Task: estimate the r²SCAN result for a Zn atom (bonded to 4 O; 3.05 Å from the defect) at interstitial H (charge +1; as a hydroxyl; nearest metals Ga at 2.4 Å, In at 2.6 Å, Ga at 2.8 Å, Ga at 2.9 Å and Zn at 3.0 Å) in InGaZnO$_4$ in the amorphous state (remark: not checked against measurements; a learned potential made the glass; includes a lasting rearrangement of the glass; without the cell's charged background, about 0.2 eV higher per unit of positive charge; with the core hole its sign may differ).
Answer: initial-state Zn 1s binding energy relative to the average for zinc in the defect-free film -0.45 eV and initial-state ΔBE(Zn 1s) vs. the same atom without the defect 0.07 eV